{"compound": "alpha-aluminium oxide", "space_group": "R-3c", "system": "La on the Al site complexed with Y on the Al site, charge 0, atom: Y with 10 O at 2.04 to 3.06 Å, part of the defect", "method": "PBEsol ΔSCF on r2SCAN geometries", "remark": "such values missed their lab check, which had only other elements", "Y 3d binding energy minus that of yttrium substituting for aluminum in charge state 0 [eV]": 0.07}
{"compound": "H3O⁺-assisted hydrolysis of Zn(OH)(H2O)2–TeH (a cluster mimicking ZnTe) at the Zn–Te bond in water", "system": "reactants plus 3 explicit H2O, etchant conc. 1 M, hydrolysis route", "method": "ωB97M-V/SMD//B3LYP-D4", "remark": "this method missed its lab check; the metal has fewer neighbors than in many solids, so may react far more easily than its film; the metal may hold too few waters; ωB97M-V's barriers on metals are below measured ones", "gas-phase electronic energy term in the Gibbs free energy barrier ΔG‡ at 25 °C [kJ mol⁻¹]": 92.4, "continuum solvation correction ΔΔG_solv to the free-energy barrier at 25 °C [kJ mol⁻¹]": -46.2, "ΔZPE‡ at 25 °C [kJ mol⁻¹]": -4.3, "thermal enthalpy contribution to the Gibbs free energy of activation at 25 °C [kJ mol⁻¹]": 1.4, "entropic contribution (−TΔS‡) to the Gibbs free energy of activation at 25 °C [kJ mol⁻¹]": -2.9}
{"compound": "As vacancy near the HfO2/In-terminated InAs(001) interface", "system": "IF 1, upper cation-terminated (001) InAs face against HfO2, depth 1.9 Å in InAs, NN: 4 In", "method": "DFT-HSE06", "remark": "one site in one model; one charge is only metastable; this method missed its lab check", "vertical CTL from q = +2 to q = +3 with respect to the InAs VBM [eV]": -0.38, "Franck-Condon relaxation energy in charge state +3 after the vertical transition from +2 [eV]": 0.70, "configuration coordinate displacement ΔQ for the +3/+2 transition [amu^½ Å]": 9.9}
{"compound": "hcp Ru(0001) / AlNi-terminated Cmmm Ni5Al3(001) junction", "system": "listed bottom to top, common cell with 15:4 surface unit cells, peak strain 2.7%, successive crystals' close-packed directions rotated 14°", "method": "DFT-r2SCAN", "remark": "an idealized interface", "net sheet charge density of the lower Ru (Bader partitioning) [e/nm²]": -4.8, "areal net Bader charge of the upper Ni5Al3 [e/nm²]": 4.8}
{"compound": "bare Ni(111)", "system": "C atom (in C6H5CoO; bonded to O and Co, and to 3 Ni of the surface) of the adsorbed product of the step CoCp(CO)2 → Co(C5H5)(CO)* + CO*, coverage 1.20 per nm²", "method": "RPBE ΔSCF on r2SCAN+rVV10 geometries", "remark": "its lab check passed, but had no case like this; the product may have lower forms", "C 1s BE (vs. EF, one-point calibration to experiment) [eV]": 285.20}
{"compound": "AlAs (aluminium arsenide)", "space_group": "F-43m", "system": "As primary knock-on atom (PKA), PKA bonded to 4 Al, 144-atom supercell, T = 0 K, recoil about 3° off [111] and 68° from the direction to a bonded neighbor, impact parameter 2.1 Å with the Al atom 4.2 Å ahead, single trajectory at a PKA energy of 14.3 eV", "method": "DFT-r2SCAN", "remark": "not checked against measurements", "total formation energy of the relaxed residual defects [eV]": 5.15}
{"compound": "a-In-Ga-O (cation ratio In:Ga = 1:2)", "system": "O atom (bonded to 1 In and 2 Ga; 3.13 Å from the defect) at interstitial H (charge -1; as a hydroxyl; nearest metals Ga at 2.4 Å, In at 2.7 Å, Ga at 2.8 Å, Ga at 3.1 Å and Ga at 3.2 Å)", "method": "HSE06 on r2SCAN geometries", "remark": "such values missed their lab check; a learned potential made the glass; metals trap two of the electrons, and in HSE06 such forms are almost never as stable as charge +1; includes a lasting rearrangement of the glass", "nuclear quadrupole coupling constant C_Q of ¹⁷O [MHz]": 5.51}
{"compound": "entrance-channel complex of the protolysis HfI4(g) + (CH3)2NNH2(g) → Hf(CH3N(CH3)NH)I3(g) + HI(g)", "system": "singlet state", "method": "ωB97X-D3(BJ)", "distance between the H and I atoms that become bonded in the reaction [angstrom]": 3.00, "H-I Mayer bond order (bond formed by the reaction)": 0.00}